| Crystal | Space group | Case | Functional | Remark | Energy of formation [eV per atom] | expt. |
|---|---|---|---|---|---|---|
| ZrTiAl6 | I4mm | 1 + 1 superlattice | r²SCAN+rVV10 | - | -0.48 | - |
| scheelite-type calcium molybdate | #88 | - | r²SCAN+rVV10 | doubtful: it includes the strain energy of another functional's geometry | -2.84 | formation enthalpy -1541.4 kJ/mol (single crystal, 298 K) |